Calculated properties

4H-SiC in P63mc, Sc on Si's site next to interstitial H, in its lowest form at each charge | DFT-HSE06 (remark: not checked against measurements) | E_f(strained) − E_f(unstrained) for q = -2 at E_F = E_VBM, hydrostatic ΔV/V_0 = -1.5% 276 meV | E_f(strained) − E_f(unstrained) for q = -2 at E_F = E_VBM, hydrostatic ΔV/V_0 = +1.5% -273 meV | formation enthalpy change of the defect in charge state -2 with -2% equibiaxial strain in the (001) plane, Fermi energy at the valence-band edge 550 meV | formation enthalpy change of the defect in charge state -2 with +2% equibiaxial strain in the (001) plane, Fermi energy at the valence-band edge -936 meV | formation energy at -1% strain under [100] uniaxial stress relative to the unstrained crystal, charge state -2, energetically most favourable orientation, Fermi level at the valence band maximum 2 meV | formation energy at +1% strain under [100] uniaxial stress relative to the unstrained crystal, charge state -2, energetically most favourable orientation, Fermi level at the valence band maximum -224 meV